At the rev-vdW-DF2 level, Sb substituting for W (site 2 of 2) in W3MoTe8 (space group P-6m2) (1 in 9) shows a unit-cell edge length a of 3.592 Å, a unit-cell parameter c of 28.00 Å, a doped-site bond distance d_avg, averaged over the 6 nearest neighbours of 2.960 Å and an atomic volume change ΔΩ/Ω0 of 2.438 %.
At the r²SCAN level, rhombohedral Ta4ZrC5 (space group R-3m) shows a unit-cell edge length a of 3.189 Å and a unit-cell parameter c of 39.10 Å.
At the GGA-PBEsol level, As-site Si (Si_As) in tetragonal Fe2CsAs2 (space group I4/mmm) (1 out of 10) shows a unit-cell edge length a of 3.716 Å, a unit-cell parameter c of 15.16 Å and a doped-site bond distance d_avg, averaged over the 4 nearest neighbours of 2.257 Å.
According to GGA-PBE, 4H diamond (C) has a unit-cell edge length a of 2.519 Å, a unit-cell parameter c of 8.308 Å, a ρ of 3.494 g/cc, an average distance from each atom to its closest neighbor of 1.545 Å and an average distance from C to its 4 nearest neighbors of 1.548 Å. In the lab, C (lonsdaleite (hexagonal diamond), P63/mmc) shows a density of 3.51 g/cm³ (calculated density).
At the r²SCAN level, Bi substituting for Ge (site 1 of 2) in Ge3TiO8 (space group C2/m) (11.1% Bi) shows a unit-cell edge length a of 9.024 Å, a b lattice parameter of 5.932 Å, a unit-cell parameter c of 4.515 Å, a doped-site bond distance d_avg, averaged over the 6 nearest neighbours of 2.152 Å and an atomic volume change ΔΩ/Ω0 of 4.535 %.
According to DFT-LDA, rhombohedral In2NP (space group R3m) has a unit-cell edge length a of 3.780 Å, a unit-cell parameter c of 18.99 Å, a ρ of 5.822 g/cc, an average distance from each atom to its closest neighbor of 2.245 Å and an average In nearest-neighbor distance of 2.200 Å.
According to GGA-PBEsol, Al-site Pb (Pb_Al) in monoclinic Al2GaAs3 (space group C2/m) (1 out of 10) has a unit-cell edge length a of 6.484 Å, a b lattice parameter of 11.34 Å, a unit-cell parameter c of 3.764 Å, a doped-site bond distance d_avg, averaged over the 6 nearest neighbours of 2.874 Å and an atomic volume change ΔΩ/Ω0 of 2.525 %.
According to GGA-PBEsol, a thin (110)-oriented layer of Ru2NbTi (thickness ≈ 9 Å) has a unit-cell edge length a of 4.322 Å, a b lattice parameter of 6.309 Å, an average distance from each atom to its closest neighbor of 2.602 Å and a thickness d from the bottommost to the topmost atom of 6.753 Å.
According to r²SCAN, Nb-site Ti (Ti_Nb) (site 2 of 4) in triclinic Nb2AsP (space group P1) (1 out of 12) has a unit-cell edge length a of 3.390 Å, a b lattice parameter of 6.286 Å, a unit-cell parameter c of 6.790 Å, a doped-site bond distance d_avg, averaged over the 6 nearest neighbours of 2.567 Å and an atomic volume change ΔΩ/Ω0 of -0.159 %.
According to GGA-PBEsol, Fe-site Cr (Cr_Fe) in tetragonal Ni2Fe (space group I4/mmm) (1 out of 9) (remark: doubtful) has a unit-cell edge length a of 2.461 Å, a unit-cell parameter c of 10.50 Å, a doped-site bond distance d_avg, averaged over the 12 nearest neighbours of 2.460 Å and an atomic volume change ΔΩ/Ω0 of -0.361 %.
At the GGA-PBE level, Al-site Ga (Ga_Al) in tetragonal Al4CuPt (space group I422) (1 out of 16) shows a unit-cell edge length a of 6.138 Å, a unit-cell parameter c of 5.001 Å, a doped-site bond distance d_avg, averaged over the 15 nearest neighbours of 3.009 Å and an atomic volume change ΔΩ/Ω0 of 0.241 %.
According to GGA-PBE, Ta-site W (W_Ta) in monoclinic TaAlN2O (space group Cc) (1 out of 6) has a unit-cell edge length a of 9.970 Å, a b lattice parameter of 6.111 Å, a unit-cell parameter c of 5.427 Å, a doped-site bond distance d_avg, averaged over the 4 nearest neighbours of 1.899 Å and an atomic volume change ΔΩ/Ω0 of -0.231 %.
According to r²SCAN, Sc-site Hf (Hf_Sc) (site 1 of 2) in monoclinic AlInSc2N4 (space group Cm) (12.5% Hf doping) has a unit-cell edge length a of 10.46 Å, a b lattice parameter of 3.143 Å, a unit-cell parameter c of 5.446 Å, a doped-site bond distance d_avg, averaged over the 6 nearest neighbours of 2.218 Å and an atomic volume change ΔΩ/Ω0 of 0.187 %.
At the GGA-PBEsol level, rhombohedral AlInSb2 (space group R3m) shows a unit-cell edge length a of 4.483 Å and a unit-cell parameter c of 21.97 Å.
At the GGA-PBE level, Y-site La (La_Y) in tetragonal Y2MgGe2 (space group P4/mbm) (1 out of 12) shows a unit-cell edge length a of 7.309 Å, a unit-cell parameter c of 4.273 Å, a doped-site bond distance d_avg, averaged over the 15 nearest neighbours of 3.430 Å and an atomic volume change ΔΩ/Ω0 of 1.390 %.
At the GGA-PBE level, rhombohedral SiC (space group R-3m) shows a unit-cell edge length a of 3.100 Å, a unit-cell parameter c of 16.04 Å, a ρ of 2.991 g/cc, an average distance from each atom to its closest neighbor of 1.761 Å and a minimum distance between any two atoms of 1.609 Å. When SiC (phase not stated) is measured, the density is 3.21 g/cm³ (pore-free).